First-principles data

Compound; System; Theory; Remark; Result
amorphous InGaZnO4 (a-InGaZnO4); "O atom (bonded to 2 Ga and 2 Zn; to 2 Ga and 1 Zn without the defect; 3.24 Å from the defect) at an O vacancy (charge +2; the missing O was bonded to 1 Ga and 2 Zn; nearest metals Zn at 2.3 Å, Zn at 3.0 Å, Ga at 3.4 Å, Zn at 3.5 Å and Ga at 3.6 Å)"; HSE06 on r2SCAN geometries; "such values missed their lab check; a learned potential made the glass; includes a lasting rearrangement of the glass"; quadrupole coupling C_Q of ¹⁷O 2.29 MHz
amorphous SiO2 with 4.1 OH per nm²; reaction O-H* + HfCpCl3 → O-Hf(C5H5)Cl2* + HCl (HfCpCl3 = trichloro(cyclopentadienyl)hafnium), 1.45 nm² cell; optB88-vdW//r2SCAN+rVV10; "r2SCAN+rVV10 missed its lab check on barriers; a lower path may exist; one patch of a glass that a learned potential made; the slab has a lower form"; "activation barrier (from the adsorbed state) 0.58 eV; transition-state energy (relative to the separated reactants) -0.54 eV"